Simulation summary

We ran an estimate of the branch point (r2SCAN+rVV10) on Ba$_{3}$Cd$_{2}$As$_{2}$F$_{4}$ [No. 139] and found that its branch-point energy relative to the valence band maximum is -0.26 eV.
When In2BrCl [Pmc21] is calculated with an estimate of the branch point (r2SCAN+rVV10), the branch-point energy relative to the valence band maximum is 0.26 eV.
We ran an estimate of the branch point (r2SCAN+rVV10) on Cd$_{2}$TeF$_{2}$ [No. 164] and found that its branch-point energy relative to the valence band maximum is 0.21 eV.
When Cd$_{9}$O$_{2}$S$_{7}$ [No. 4] is calculated with an estimate of the branch point (r2SCAN+rVV10), the branch-point energy relative to the valence band maximum is 1.50 eV.
When BeIn$_{4}$Ga$_{2}$F$_{8}$ [No. 119] is calculated with an estimate of the branch point (r2SCAN+rVV10), the branch-point energy relative to the valence band maximum is -0.33 eV.
We ran an estimate of the branch point (r2SCAN) on CdIn2GeN4 [Pmn21] and found that its branch-point energy relative to the valence band maximum is 1.57 eV.
We ran an estimate of the branch point (r2SCAN) on ordered Hg$_{0.25}$Cd$_{0.5}$Zn$_{0.25}$S [No. 31] and found that its branch-point energy relative to the valence band maximum is 1.29 eV.
We ran an estimate of the branch point (r2SCAN) on BiIn4Sb3O16 [P-1] and found that its branch-point energy relative to the valence band maximum is 2.68 eV.